[SevenNet-l3i5 (machine-learned potential)] Sn9C (space group R3m): shear modulus (Hill average) = 10.74 GPa, Young's modulus (Hill average) = 29.89 GPa, elastic constant C11 = 57.19 GPa, elastic constant C12 = 37.83 GPa, elastic constant C13 = 36.93 GPa, elastic constant C33 = 78.80 GPa
[PBEsol] K5CuO2Te (space group P4/mmm): shear modulus (Hill average) = 11.32 GPa, Young's modulus (Hill average) = 29.46 GPa, elastic constant C11 = 45.68 GPa, elastic constant C12 = 9.17 GPa, elastic constant C13 = 15.73 GPa
[PET-OMAD-S+D3(BJ) (machine-learned potential)] triclinic Hf₂Se₄Br₃Cl (space group P1, No. 1): shear modulus (Hill average) = 18.85 GPa, Young's modulus (Hill average) = 47.02 GPa, highest zone-centre vibration of the computed cell = 310.1 cm⁻¹, energy of mixing from HfSe2Cl2 and HfSe2Br2 in the P-1 structure = 1.782 meV/atom, Poisson's ratio (Hill average) = 0.247
[PBEsol] monoclinic Sr₂LuBiO₆ (space group C2/m, No. 12): shear modulus (Hill average) = 65.04 GPa, Young's modulus (Hill average) = 167.5 GPa, Poisson's ratio (Hill average) = 0.287, longitudinal speed of sound in a polycrystal = 5.378 km/s, transverse speed of sound in a polycrystal = 2.937 km/s